First-principles data

- Ni(CH2CHCH2)2–NiSi(010) adsorption system (nickel/silicon surface termination, Miller indices in the b < a < c setting): RPBE//rev-vdW-DF2 (remark: the same calculation in rev-vdW-DF2 missed its lab check; some starts fell apart, so it may be short-lived) adsorption energy ΔE_ads (exothermic negative) -1.68 eV, energy of formation from Ni(s), CH4(g) and H2(g) 6.07 eV
- RhCl(PF3)2 adsorbed on NH-precovered Rh(211) with 7.9 NH per nm², 1.78 nm² surface supercell: RPBE//rev-vdW-DF2 (remark: the same calculation in rev-vdW-DF2 missed its lab check on clean surfaces; an adsorbed state may be short-lived; it may split as it lands) adsorption energy ΔE_ads (exothermic negative) -1.16 eV
- H2 on Si-terminated Mo3Si(110) with 8.9 preadsorbed Si atoms per nm², 1.35 nm² surface supercell: rev-vdW-DF2 (remark: this method missed its lab check on clean surfaces) adsorption energy ΔE_ads (exothermic negative) -0.07 eV
- MoCp2Cl2 adsorbed on Mo(110) precovered with 6.8 Cl per nm², 1.75 nm² surface supercell: r2SCAN+rVV10//rev-vdW-DF2 (remark: the same calculation in rev-vdW-DF2 missed its lab check on clean surfaces; an adsorbed state may be short-lived) adsorption energy ΔE_ads (exothermic negative) -1.70 eV
- SiF4 adsorbed on a free monolayer of MoS2, with one top S in 16 missing, coverage 0.72 per nm², intact: RPBE-D3//r2SCAN+rVV10 (remark: not checked against measurements) adsorbate binding energy Eb (more negative = stronger binding) -0.25 eV
- SiHCl3 on Si-terminated TaSi2(10-12) with 3.9 preadsorbed N(CH3)2 per nm², 1.53 nm² surface supercell: RPBE//rev-vdW-DF2 (remark: the same calculation in rev-vdW-DF2 missed its lab check on clean surfaces) adsorption energy ΔE_ads (exothermic negative) 0.19 eV
- (CH3)3CNH2 on the Ru(0001) surface at a 2,3-dimethyl-1,3-butadiene precoverage of 1.3 molecules nm⁻², 1.59 nm² cell, dmbd: 2,3-dimethylbutadiene: rev-vdW-DF2 (remark: this method missed its lab check on clean surfaces) adsorption energy ΔE_ads (exothermic negative) -1.23 eV
- CoCl2 on Al/Co-terminated CoAl(110) in the presence of preadsorbed CH3CH(CH2)CH3 (3.3 × 10¹⁴ cm⁻²), 0.91 nm² surface supercell: RPBE//rev-vdW-DF2 (remark: the same calculation in rev-vdW-DF2 missed its lab check on clean surfaces) adsorption energy ΔE_ads (exothermic negative) -1.48 eV
- AlClF2(ads) on RuAl(110) with Al/Ru termination: RPBE//rev-vdW-DF2 (remark: the same calculation in rev-vdW-DF2 missed its lab check; some starts fell apart, so it may be short-lived) adsorption energy ΔE_ads (exothermic negative) -1.17 eV, energy of formation from Al(s), HCl(g), HF(g) and H2(g) -4.48 eV
- EtOH adsorbed on bare Si(111), with adatoms and rest atoms (2×2), not dissociated, surface concentration 0.65E14 cm-2: RPBE-D3//r2SCAN+rVV10 (remark: the same calculation in r2SCAN+rVV10 missed its lab check) adsorbate binding energy Eb (more negative = stronger binding) -0.40 eV
- TiCp(NMe2)3 adsorbed on bare C54-TiSi2(001), not dissociated, surface concentration 0.64E14 cm-2: rev-vdW-DF2 (remark: not checked against measurements; partly dissociated, with a bond stretched by over 18%; the thin slab distorts; the surface is metastable, as it has a lower form; at best metastable, as a reacted form is lower in r2SCAN+rVV10; a bond of the surface opens) adsorbate binding energy Eb (more negative = stronger binding) -1.63 eV
- ZrCp(NMe2)3 adsorbed on aminated monoclinic HfO2(001), with 3.8 bridging NH2 and 3.8 bridging OH per nm², not dissociated, surface concentration 0.95E14 cm-2: RPBE-D3//r2SCAN+rVV10 (remark: not checked against measurements; the surface is metastable, as it has a lower form) adsorbate binding energy Eb (more negative = stronger binding) -1.15 eV